| Compound | Space group | Case | Functional | E_surf [J m-2] |
|---|---|---|---|---|
| Co5Si | P4/mmm, tetragonal | (001) facet | r²SCAN | 2.2 |
| Zn2PI | I-42d | (101) surface | r²SCAN | 0.3 |
| AlRhF6 | R-3, rhombohedral | (01-12) facet | r²SCAN | 0.9 |
| SrPtSi4O10 | P4/ncc, tetragonal | (001) facet | r²SCAN | 0.7 |
| Mg4Sb2O9 | P-3c1, trigonal | (10-12) facet | r²SCAN | 1.4 |
| La2Al3Si3 | P3m1, trigonal | (01-11) facet | r²SCAN | 1.0 |
| LiTa3Os4 | I4/mmm, tetragonal | (102) facet | r²SCAN | 3.4 |
| V6ReFe | I4/mmm, tetragonal | (001) facet | r²SCAN | 2.9 |